Computed values

Compound & Case & Theory & Remark & Result \\
\hline
initially bare rutile SnO2(110), after replacing 3.1 O per nm² by S & 1.29 nm² cell & r²SCAN+rVV10 & sensitive to the slab's thickness & average Bader charge, before surface modification, on surface Sn atoms that receive 1 added S 2.56 e; average Bader charge on surface Sn atoms with 1 added S, after surface modification 2.40 e; mean interatomic distance, prior to modification, along the Sn–O back bonds that stay intact, for surface Sn binding 1 added S 2.086 Å; mean Sn–O back-bond length after modification, intact back bonds of surface Sn bonded to 1 added S 2.088 Å \\
initially bare 4H-SiC(11-20), after adsorbing 3.7 H per nm² & 1.07 nm² cell & r²SCAN+rVV10 & - & average Bader charge, before surface modification, on surface C atoms that receive 1 added H -2.78 e; average Bader charge on surface C atoms with 1 added H, after surface modification -2.19 e; mean interatomic distance, prior to modification, along the C–Si back bonds that stay intact, for surface C binding 1 added H 1.799 Å; mean C–Si back-bond length after modification, intact back bonds of surface C bonded to 1 added H 1.876 Å \\
initially bare ZrN(100), after adsorbing 2.4 H per nm² & 0.84 nm² cell & r²SCAN+rVV10 & - & average Bader charge, before surface modification, on surface Zr atoms that receive 1 added H 1.99 e; average Bader charge on surface Zr atoms with 1 added H, after surface modification 2.15 e; mean interatomic distance, prior to modification, along the Zr–N back bonds that stay intact, for surface Zr binding 1 added H 2.268 Å; mean Zr–N back-bond length after modification, intact back bonds of surface Zr bonded to 1 added H 2.321 Å \\